DFT results

crystal, space group, functional, remark, density of states within about 0.4 eV of the Fermi level [states/eV per atom]
Cd2SO, #123, DFT (LDA), doubtful, 0.041